HSE06 on r2SCAN geometries run on a-In-Zn-O (cation ratio In:Zn = 5:1), O atom (bonded to 4 In; 1.79 Å from the defect) at an O vacancy (charge +2; the missing O was bonded to 3 In; nearest metals In at 2.1 Å, In at 2.1 Å, In at 2.7 Å, Zn at 3.0 Å and In at 3.8 Å) (remark: such values missed their lab check; a learned potential made the glass) finished: ¹⁷O quadrupolar coupling constant C_Q = 4.16 MHz